Simulation summary

| compound | functional | remark | calculated slab band-gap energy [eV] |
|---|---|---|---|
| a-SiO₂/mostly crystalline HfO₂ interface with a 50/50 La/Th mixed-oxide layer | r2SCAN with HSE06's opening | a learned potential made the glass | 5.035 |
| amorphous SiO2/largely crystalline HfO2 with an oxide layer of 75% Gd and 25% Be | r2SCAN with HSE06's opening | a learned potential made the glass; 4f levels left out | 5.075 |